optB88-vdW gives In3Ga3Sb5P [Cm] (remark: doubtful: it includes the strain energy of another functional's geometry) a mixing energy relative to InGaP2 and InGaSb2 in the Cm structure of 33.58 meV atom⁻¹.